| compound | system | method | remark | O–N bond length [angstrom] | highest harmonic frequency from a partial Hessian of the defect atoms only [1/cm] | Bader charge q_Bader of that O [e] | Bader charge q_Bader of that N [e] |
|---|---|---|---|---|---|---|---|
| N occupying the oxygen site in underdense a-InGaZnO4 (ρ = 5.53 g cm⁻³) | charge +1, as N bonded to an O, with O bonded to Ga at 1.90 Å, In at 2.32 Å, and N bonded to Ga at 1.92 Å, Zn at 1.94 Å, In at 2.29 Å | r2SCAN | a learned potential made the glass | 1.513 | 812 | -0.88 | -0.91 |
| O-site N in amorphous In-Ga mixed oxide ([In]:[Ga] = 1:1) | charge +1, as N bonded to an O, with O bonded to Ga at 1.98 Å, Ga at 2.12 Å, and N bonded to Ga at 1.97 Å, Ga at 2.01 Å, In at 2.25 Å | r2SCAN | a learned potential made the glass | 1.441 | 941 | -0.87 | -0.87 |
| O-site N in amorphous Ga-Zn mixed oxide ([Ga]:[Zn] = 2:1) | charge +1, as N bonded to an O, with O bonded to Ga at 1.86 Å, Ga at 2.26 Å, and N bonded to Ga at 1.88 Å, Ga at 1.89 Å, Zn at 2.16 Å | r2SCAN | a learned potential made the glass | 1.539 | 792 | -0.89 | -0.90 |
| N on O's site in amorphous In-Ga oxide (In:Ga = 3:1) | charge +1, as N bonded to an O, with O bonded to In at 2.09 Å, and N bonded to Ga at 1.96 Å, In at 2.12 Å, In at 2.18 Å | r2SCAN | a learned potential made the glass | 1.447 | 905 | -0.85 | -0.88 |
| single N-for-O substitution in an amorphous oxide with cation composition In:Ga:Zn = 1:1:4 | charge +1, as N bonded to an O, with O bonded to Ga at 1.83 Å, Zn at 2.43 Å, and N bonded to Ga at 1.93 Å, Zn at 1.93 Å, Ga at 1.95 Å | r2SCAN | a learned potential made the glass | 1.497 | 877 | -0.89 | -0.92 |
| N on O's site in amorphous In-Ga-Zn oxide (In:Ga:Zn = 2:1:1) | charge +1, as N bonded to an O, with O bonded to Zn at 1.91 Å, In at 2.28 Å, In at 2.33 Å, and N bonded to In at 2.16 Å, In at 2.18 Å, In at 2.20 Å | r2SCAN | a learned potential made the glass | 1.555 | 776 | -0.92 | -0.92 |
| O-site N in amorphous In-Ga mixed oxide ([In]:[Ga] = 1:2) | charge +1, as N bonded to an O, with O bonded to Ga at 1.90 Å, Ga at 2.03 Å, and N bonded to Ga at 1.87 Å, In at 2.26 Å, In at 2.31 Å | r2SCAN | a learned potential made the glass | 1.550 | 746 | -0.94 | -0.89 |
| single N-for-O substitution in an amorphous oxide with cation composition In:Ga:Zn = 10:1:1 | charge +1, as N bonded to an O, with O bonded to In at 2.18 Å, In at 2.24 Å, In at 2.60 Å, and N bonded to Ga at 1.94 Å, In at 2.17 Å, In at 2.39 Å | r2SCAN | a learned potential made the glass | 1.529 | 781 | -0.92 | -0.89 |